Computed values

K2NiO2 (I4/mmm) was studied in r²SCAN+U, where its Λ50 (r2SCAN+U phonon BTE, 300 K) equals 12.2 nm, its four-phonon contribution to the total scattering rate of heat-carrying phonons at 300 K (BTE, r2SCAN+U) equals 19.0 % and its r2SCAN+U lattice thermal conductivity at 300 K for a grain size of 50 nm, normalized to the bulk value equals 70.3 %.

triclinic Cu1 Gd1 O8 W2 (P-1) was studied in r²SCAN+U, where its Λ50 (r2SCAN+U phonon BTE, 300 K) equals 5.6 nm and its four-phonon contribution to the total scattering rate of heat-carrying phonons at 300 K (BTE, r2SCAN+U) equals 17.1 %.

Within r²SCAN+U, BaFe2O4 (Cmc21) is found to have a Λ50 (r2SCAN+U phonon BTE, 300 K) of 39.7 nm, a four-phonon contribution to the total scattering rate of heat-carrying phonons at 300 K (BTE, r2SCAN+U) of 8.2 % and a r2SCAN+U lattice thermal conductivity at 300 K for a grain size of 50 nm, normalized to the bulk value of 61.8 %.

monoclinic Cr1 Li4 O6 Sb1 (C2) was studied in r²SCAN+U, where its Λ50 (r2SCAN+U phonon BTE, 300 K) equals 26.0 nm and its four-phonon contribution to the total scattering rate of heat-carrying phonons at 300 K (BTE, r2SCAN+U) equals 17.6 %.

Within r²SCAN+U, monoclinic La5 Mo2 O12 (C2) is found to have a Λ50 (r2SCAN+U phonon BTE, 300 K) of 44.9 nm, a four-phonon contribution to the total scattering rate of heat-carrying phonons at 300 K (BTE, r2SCAN+U) of 4.3 % and a r2SCAN+U lattice thermal conductivity at 300 K for a grain size of 50 nm, normalized to the bulk value of 56.7 %.

tetragonal Ca3 Fe2 Hf2 O12 Si1 (I41/acd) was studied in r²SCAN+U, where its Λ50 (r2SCAN+U phonon BTE, 300 K) equals 45.4 nm and its four-phonon contribution to the total scattering rate of heat-carrying phonons at 300 K (BTE, r2SCAN+U) equals 4.6 %.

Within r²SCAN+U, rhombohedral B2 Cr1 O6 Sc1 (R-3) is found to have a Λ50 (r2SCAN+U phonon BTE, 300 K) of 53.3 nm and a four-phonon contribution to the total scattering rate of heat-carrying phonons at 300 K (BTE, r2SCAN+U) of 3.2 %.

Within r²SCAN+U, ScV2O6 (Cm) is found to have a Λ50 (r2SCAN+U phonon BTE, 300 K) of 7.1 nm, a four-phonon contribution to the total scattering rate of heat-carrying phonons at 300 K (BTE, r2SCAN+U) of 11.8 % and an enhancement of lattice thermal conductivity by isotopic purification at 300 K (r2SCAN+U) of 0.17 %.

monoclinic In2 O7 V2 (C2/m) was studied in r²SCAN+U, where its Λ50 (r2SCAN+U phonon BTE, 300 K) equals 27.4 nm, its four-phonon contribution to the total scattering rate of heat-carrying phonons at 300 K (BTE, r2SCAN+U) equals 7.5 % and its r2SCAN+U lattice thermal conductivity at 300 K for a grain size of 50 nm, normalized to the bulk value equals 64.2 %.

Within r²SCAN+U, monoclinic Fe1 Ge2 Mg1 O6 (C2/c) is found to have a Λ50 (r2SCAN+U phonon BTE, 300 K) of 71.9 nm and a four-phonon contribution to the total scattering rate of heat-carrying phonons at 300 K (BTE, r2SCAN+U) of 3.8 %.

orthorhombic Mg1 Mo2 O5 (Cmcm) was studied in r²SCAN+U, where its Λ50 (r2SCAN+U phonon BTE, 300 K) equals 40.7 nm and its four-phonon contribution to the total scattering rate of heat-carrying phonons at 300 K (BTE, r2SCAN+U) equals 14.3 %.

Within r²SCAN+U, orthorhombic Co1 O5 Ti2 (Cmcm) is found to have a Λ50 (r2SCAN+U phonon BTE, 300 K) of 56.6 nm and a four-phonon contribution to the total scattering rate of heat-carrying phonons at 300 K (BTE, r2SCAN+U) of 8.0 %.

Within r²SCAN+U, orthorhombic Ca2 Cu3 O5 (Cmmm) is found to have a Λ50 (r2SCAN+U phonon BTE, 300 K) of 8.6 nm and a four-phonon contribution to the total scattering rate of heat-carrying phonons at 300 K (BTE, r2SCAN+U) of 15.6 %.

trigonal Al1 Ba2 F11 V2 (P32) was studied in r²SCAN+U, where its Λ50 (r2SCAN+U phonon BTE, 300 K) equals 4.1 nm and its four-phonon contribution to the total scattering rate of heat-carrying phonons at 300 K (BTE, r2SCAN+U) equals 17.4 %.

rhombohedral Ca1 Co1 O12 P3 Zr1 (R3c) was studied in r²SCAN+U, where its Λ50 (r2SCAN+U phonon BTE, 300 K) equals 4.9 nm and its four-phonon contribution to the total scattering rate of heat-carrying phonons at 300 K (BTE, r2SCAN+U) equals 25.9 %.

α-Gd2Mo3O12 was studied in r²SCAN+U, where its Λ50 (r2SCAN+U phonon BTE, 300 K) equals 4.3 nm and its four-phonon contribution to the total scattering rate of heat-carrying phonons at 300 K (BTE, r2SCAN+U) equals 19.0 %.